Computed values

Crystal	Symmetry	Functional	Result	lab value
Sn2In5Rh3	Fmmm	DFT (r2SCAN)	density ρ 8.95 g cm⁻³; E_compound − E_competing phases 2 meV/atom; E_coh 3.92 eV atom⁻¹; electronic DOS g(E_F) 0.42 per eV per atom	-
Mo2BC	Cmcm	DFT (r2SCAN)	density ρ 8.62 g cm⁻³; E_compound − E_competing phases 62 meV/atom; E_coh 6.53 eV atom⁻¹; electronic DOS g(E_F) 0.36 per eV per atom	density = 8.74 g/cm³ (from unit cell)
Ag2SrCl4	I422	DFT (r2SCAN)	density ρ 4.28 g cm⁻³; E_coh 3.33 eV atom⁻¹	-
Ga3CuLa	I4mm	DFT (r2SCAN)	density ρ 7.17 g cm⁻³; E_compound − E_competing phases -33 meV/atom; E_coh 3.88 eV atom⁻¹; electronic DOS g(E_F) 0.31 per eV per atom	-
In4Si3O8	C2	DFT (r2SCAN)	density ρ 4.37 g cm⁻³; E_compound − E_competing phases 144 meV/atom; E_coh 5.18 eV atom⁻¹	-
CsBa2PtAg5	P-6m2	DFT (r2SCAN)	density ρ 6.85 g cm⁻³; E_coh 3.00 eV atom⁻¹; electronic DOS g(E_F) 0.32 per eV per atom	-
BiRhLi	F-43m	r2SCAN+rVV10	density ρ 8.91 g cm⁻³; E_compound − E_competing phases 179 meV/atom; E_coh 3.55 eV atom⁻¹; electronic DOS g(E_F) 0.60 per eV per atom	-
Nb5Te2S2	C2/m	r2SCAN+rVV10	density ρ 7.60 g cm⁻³; E_compound − E_competing phases -7 meV/atom; E_coh 5.77 eV atom⁻¹; electronic DOS g(E_F) 0.54 per eV per atom	-
PdCaAs	P6_3/mmc	DFT (r2SCAN)	density ρ 5.72 g cm⁻³; E_coh 4.06 eV atom⁻¹; electronic DOS g(E_F) 0.788 per eV per atom	-
SrSi4O9	P-6c2	DFT (PBEsol)	density ρ 3.42 g cm⁻³	-
BiCaLi	Pnma	DFT (r2SCAN)	density ρ 5.44 g cm⁻³; E_compound − E_competing phases -80 meV/atom; E_coh 2.95 eV atom⁻¹	-
PdS6Cl2	Cmce	vdW-DF3-opt2	density ρ 3.01 g cm⁻³; E_compound − E_competing phases 31 meV/atom	-